Calculated properties

| formula | symmetry | system | method | remark | a_iso(¹¹⁹Sn) [MHz] | axial component b of the tin-119 hyperfine tensor (A∥ = A_iso + 2b) [MHz] |
|---|---|---|---|---|---|---|
| InGaZnO4 | P2/m | Sn on Ga's site next to interstitial F, Ga and Zn ordered in rows, charge +1, spin 1/2, about Cs symmetry, nucleus: Sn with 5 O at 2.01 to 2.11 Å and 1 F at 2.07 Å, part of the defect, 4.28 Å from the atom with the most spin | HSE06 | the isotropic part lacks core polarization | 21.6 | -0.84 |